{"compound": "TiPdP", "space_group": "Pnma", "system": "(001) face, 7.3-Å-thick slab", "method": "r2SCAN meta-GGA", "remark": "doubtful: it includes the strain energy of another functional's geometry", "surface energy γ [J m⁻²]": 1.70}
{"compound": "ScAl2Si2", "space_group": "P-3m1", "system": "(0001) face, 6.2-Å-thick slab", "method": "DFT-LDA", "surface energy γ [J m⁻²]": 1.14}